With r2SCAN, we obtain for Zr4GaN2S in #187 a σ_abs/V for a small spherical nanoparticle in water at λ = 400–700 nm of 17 μm²/μm³ and a σ_abs/V for a small spherical nanoparticle in water at λ = 700–1350 nm of 5.6 μm²/μm³.